DFT results

We ran r2SCAN on HSE06 geometries on Be on B's site next to a vacancy of N in BN (F-43m) (charge +1, spin 1/2, about C3v symmetry, nucleus: Be with 3 N at 1.60 Å, part of the defect, 2.85 Å from the atom with the most spin) and found that its isotropic ⁹Be hyperfine coupling a is 0.00 MHz, its axial ⁹Be hyperfine coupling b (A∥ = a + 2b) is -1.53 MHz, its quadrupole coupling eQVzz/h of ⁹Be is 2.22 MHz and its net spin on the atom (in its Voronoi cell) is 0.111 electrons.
We ran PBEsol on HSE06 geometries on the Mn$_\text{Ga}$-Be$_\text{i}$ associate in Ga1 N1 (charge +1, spin 5/2, about Cs symmetry, nucleus: Be with 3 N at 1.66 to 1.72 Å, 4 Ga at 2.27 to 2.61 Å and 1 Mn at 2.28 Å, part of the defect, 2.28 Å from the atom with the most spin) and found that its isotropic ⁹Be hyperfine coupling a is 0.33 MHz, its axial ⁹Be hyperfine coupling b (A∥ = a + 2b) is -0.78 MHz, its quadrupole coupling eQVzz/h of ⁹Be is 1.69 MHz and its net spin on the atom (in its Voronoi cell) is 0.034 electrons.